{"formula": "MgZnO2", "sg": "Pmmn", "case": "(100) surface, 4.5 Å film", "xc": "GGA-PBEsol", "mean distance to the nearest neighbour [Å]": 2.067, "distance between the film's outermost nuclei [Å]": 2.938, "shortest distance between two atoms [Å]": 2.049}
{"formula": "Hf3Si3N8", "sg": "C2, no. 5", "xc": "LDA", "calculated widest gap near the Fermi level [eV]": 1.696, "calculated gap between filled and empty levels [eV]": 1.696}
{"formula": "Cr-Ru-Al compound CrRu5Al4", "sg": "P4/mmm, no. 123", "case": "(101) face, 11.6 Å thick", "xc": "GGA-PBEsol", "work function [eV]": 4.05}
{"formula": "MnC2O6", "sg": "R-3, no. 148", "case": "freestanding sheet, 4-layer", "xc": "HISS", "ionization energy [eV]": 9.79}
{"formula": "AlB2N3", "sg": "P63/mcm, no. 193", "case": "freestanding sheet, 1 monolayer", "xc": "HSE", "ionization energy [eV]": 6.18}
{"formula": "rubidium zinc sulfide (Rb2Zn3S4)", "sg": "Ibam, no. 72", "case": "V_{Rb} (q = 0), 36-atom simulation cell", "xc": "r²SCAN+D3(BJ)-ATM", "calculated widest gap near the Fermi level [eV]": 3.435, "calculated gap between filled and empty levels [eV]": 0.000}
{"formula": "Fe-Co compound Fe7Co", "sg": "Fmmm, no. 69", "case": "(110) face, 4.0 Å thick", "xc": "GGA-PBEsol", "density of states within about 0.2 eV of the Fermi level [states/eV per atom]": 1.335, "spin polarisation near the Fermi level [%]": -44.33, "largest spin moment on one atom [μB]": 2.646}
{"formula": "cubic TaKO3", "case": "Li_{Ta}, sublattice concentration 1/8", "xc": "GGA-PBEsol", "substitution energy [eV]": 12.52}